formula & space group & method & result \\
\hline
HfMn4Zn & F-43m & PBEsol & D(E) averaged from about 0.4 eV below to about 0.4 eV above E_F 1.231 states/eV per atom; Hill-averaged shear modulus G_H 82.26 GPa; E_Hill 219.7 GPa; elastic modulus C11 321.5 GPa; elastic modulus C12 172.7 GPa; elastic modulus C44 87.95 GPa \\
hexagonal RbZnAs & P63/mmc, No. 194 & PBEsol & elastic modulus C44 14.85 GPa; highest zone-center phonon frequency of the computed cell 236.1 1/cm; Poisson's ratio (Hill) 0.219; longitudinal sound speed in the polycrystalline material 3.812 km s⁻¹; speed of sound (shear waves, polycrystal) 2.287 km s⁻¹; Debye temperature Θ_D from the average sound velocity 248.7 K \\
C15 ZrV2 & Fd-3m & PBEsol & heat of formation 0.04 eV per atom \\
MoCr5 & Cmmm & RPA@r²SCAN & heat of formation 0.05 eV per atom \\